According to r2SCAN+rVV10, AgHg3InTeS4 [P1, #1] has a total magnetic moment per atom of 0.00 Bohr magnetons per atom.
At the r2SCAN meta-GGA level, nisbite (NiSb2) shows a shear modulus of 49 GPa and a Young's modulus E of 126 GPa.
At the HSE06 hybrid DFT level, Na3Er2IrS6 [C2/m, #12] (remark: 4f levels left out) shows a calculated smallest direct gap of 2.98 eV and a calculated band gap including spin-orbit coupling of 2.89 eV.
According to HSE06 hybrid DFT, RbPt2RhSe6 [P-31m, #162] has a calculated Eg of 1.75 eV.
According to HSE06 hybrid DFT, Ti3GeO8 [C2/m, #12] has a total magnetic moment per atom of 0.00 Bohr magnetons per atom.
According to r2SCAN+U, GdMo5O8 [P21/c, #14] has a total magnetic moment per atom of 0.00 Bohr magnetons per atom.
According to r2SCAN meta-GGA, HgZrO3 [Pnma, #62] has an ionisation energy of a hydrogen-like donor of 1.43 meV, a hydrogenic donor radius of 76.2 angstrom and a static relative permittivity εr screening a point charge of 66.7.
According to r2SCAN+rVV10, Cd13In2Se16 [I-42m] has a total magnetic moment per atom of 0.00 Bohr magnetons per atom.
According to HSE06 hybrid DFT, SrSnF6 [R-3, #148] has a calculated Eg of 7.33 eV.
According to HSEsol, CuPSe [Pnma, #62] has a heat of formation of -0.22 eV/atom.
According to DFT (PBEsol), RuSn4Te2 [P-3m1, #164] has a ρ of 7.43 g/cc, a ΔE vs. competing phases of 173 meV/atom and a density of states at the Fermi level of 0.91 per eV per atom.
At the r2SCAN meta-GGA level, Sc6WO12 [R-3, #148] shows a lowest antisite pair formation energy of 1.70 eV.
At the r2SCAN meta-GGA level, WFe4Pb2 [Ibam, #72] shows a total magnetic moment per atom of 0.00 Bohr magnetons per atom.
According to HSE06+D3, As15Te2S16Br15 [P1, #1] (spin-restricted) has a mean atomic volume of 24.4 A^3/atom.
According to r2SCAN+rVV10, GeI2 [P-3m1, #164] has a heat of formation of -0.31 eV/atom. As measured, GeI2 (trigonal, P-3m1) has a formation enthalpy of -78 kJ/mol.
At the r2SCAN+rVV10 level, Pt7Te13 [P3, #143] shows a bulk modulus B of 48 GPa.